DFT results

Calculations on Cu3AgZn2Ge2Se8 (space group C2, no. 5) with HSE06 (remark: doubtful: it includes the strain energy of another functional's geometry) yield a formation energy referenced to the I-42m phases of Ag2ZnGeSe4 and Cu2ZnGeSe4 of 7.652 meV per atom.